At the PBE level, the (11-20) face of Al2NP (P3m1, no. 156) (3.5 Å film) shows a CBM depth below vacuum of 3.08 eV.

At the HSE06@PBE level, the (10-10) face of wurtzite ZnSe (P6_3mc, no. 186) (3.5 Å film) shows a CBM depth below vacuum of 3.28 eV. Measurements on ZnSe (cubic, F-43m) find an electron affinity of 4.09 eV.

According to PBEsol, the (110) face of BN (F-43m, no. 216) (5.1 Å film) has a CBM depth below vacuum of 4.06 eV. As measured, BN (cubic, F-43m) has an electron affinity of -0.3 eV.

At the PBE level, the (010) face of Si2GeN4 (P2_1/m, no. 11) (7.5 Å film) shows a CBM depth below vacuum of 4.94 eV.

At the LDA level, the (11-20) surface of Sr2CaF6 (P-3m1) (3.9 Å film) shows a CBM depth below vacuum of 1.40 eV.

At the HSE03 level, the (11-20) face of ordered In0.5Ga0.5Sb (P3m1, no. 156) (4.5 Å film) shows a CBM depth below vacuum of 3.63 eV.

According to PBE, the (10-10) face of GaInS3 (R32, no. 155) (5.6 Å film) has a CBM depth below vacuum of 4.45 eV.

At the PBE level, the (11-20) face of Ge5Si2C (P3m1, no. 156) (3.8 Å film) shows a CBM depth below vacuum of 4.09 eV.

At the r2SCAN+D4 level, the (11-20) face of wurtzite MgO (P6_3mc, no. 186) (16.5 Å film) shows a CBM depth below vacuum of 1.99 eV. Measurements on MgO (rocksalt, Fm-3m) find an electron affinity of 0.85 eV (300 K).

At the PBE+D3(BJ) level, the (11-20) surface of In2NAs (P3m1) (3.9 Å film) shows a CBM depth below vacuum of 3.69 eV.

At the HSE06 level, the (110) face of Pb4TeSSe2 (P4mm, no. 99) (9.2 Å film) shows a CBM depth below vacuum of 3.61 eV.

According to PBE, the (11-20) face of ordered Sc0.5Al0.5N (P3m1, no. 156) (10.0 Å film) has a CBM depth below vacuum of 2.09 eV.